RbNa2YCl6 (space group R3) was studied in r²SCAN+rVV10 shifted to the HSE06 gap, where its refractive index at 589 nm (E ⊥ c) equals 1.64 and its refractive index n_c at 589 nm equals 1.65.
chalcopyrite ZnSnN2 (space group I-42d) was studied in r²SCAN shifted to the HSE06 gap, where its refractive index at 589 nm (E ⊥ c) equals 2.60 and its refractive index n_c at 589 nm equals 2.59.
Within r²SCAN+rVV10 shifted to the HSE06 gap, CH8N4O4S (space group P-1) is found to have a refractive index (589 nm, 43° from c) of 1.54, an index of refraction at 589 nm along a principal axis tilted 38° from b of 1.64 and a refractive index at 589 nm for light polarized at 45° to a of 1.67.
Ba2CaO2I2 (space group I4/mmm) was studied in r²SCAN+rVV10 shifted to the HSE06 gap, where its refractive index at 589 nm (E ⊥ c) equals 2.03 and its refractive index n_c at 589 nm equals 2.05.